Simulation summary

When the (110) surface of MoMn2Al (Fm-3m) (8.2 Å film) is calculated with r²SCAN (remark: doubtful), the ⟨d_NN⟩ is 2.604 Å, the film thickness measured between the outermost atomic centers is 6.603 Å and the shortest interatomic contact is 2.541 Å.
When a thin (110)-oriented layer of Co1 Ru1 Y2 (≈7 Å thick, Co → Fe substitution at the outermost Co sites) is calculated with PBEsol, the ⟨d_NN⟩ is 2.806 Å, the z_max − z_min of the atomic positions is 4.872 Å and the distance from a substituent to the closest unsubstituted atom of the slab is 2.764 Å.